First-principles data

Q: What does vdW-DF-cx give for the neutral In self-interstitial in La-Ag-In compound LaAgIn5 (P4/mmm) (cell size N_atoms = 28)?
A: The electronic density of states near the Fermi level (within about 0.4 eV) is 0.446 states/eV per atom.

Q: What does PET-OMat-S (machine-learned potential) give for Y3PTe2 (P-3m1)?
A: The G_Hill is 33.92 GPa, the E_VRH is 86.58 GPa, the C11 is 109.2 GPa, the C12 is 33.28 GPa, the C13 is 51.12 GPa and the C33 is 90.37 GPa.

Task: estimate the HISS result for the (11-20) surface of KBr3 (R-3m) (10.6 Å film) (remark: doubtful: it includes the strain energy of another functional's geometry).
Answer: E_surf 0.08 J m⁻²

Q: What does MACE-MPA-0 (machine-learned potential) give for the V-Cr-Mo compound VCr5Mo (P21/m)?
A: The G_Hill is 100.2 GPa, the E_VRH is 265.5 GPa, the frequency of the highest optical mode at Γ in the computed cell is 322.6 cm-1, the ΔE_mix vs. R-3m VMo6 and R-3m VCr6 is 43.59 meV/atom, the Poisson's ratio (Voigt–Reuss–Hill average) is 0.325 and the aggregate compressional wave velocity V_P is 7.119 km s⁻¹.

Q: What does MACE-MPA-0 (machine-learned potential) give for the ruthenium bismuth oxide Ru2BiO6 (P-31m) (remark: without LO-TO splitting)?
A: The highest optical phonon frequency at Γ is 502 cm-1.

Task: estimate the PBEsol result for the V-Fe-Ni-Pt compound V2Fe4Ni3Pt3 (I4/mmm).
Answer: electronic density of states near the Fermi level (within about 0.4 eV) 0.861 states/eV per atom, spin polarization P close to the Fermi level -8.70 %, largest atomic spin magnetic moment 2.632 Bohr magnetons and ΔE_mix vs. P4/mmm VFe2Pt3 and P4/mmm VFe2Ni3 -16.26 meV/atom

Q: What does PET-OMAD-S (machine-learned potential) give for an I atom occupying a Br lattice site (site 2 of 2) in thallium indium bismuth bromide Tl2InBiBr6 (R3) (on 1 of 18 sublattice sites)?
A: The substitution energy is 0.40 eV.

Q: What does PBEsol give for the (10-11) surface of Ti2Se3 (R-3c) (7.8 Å film)?
A: The electron affinity (EA) is 4.68 eV.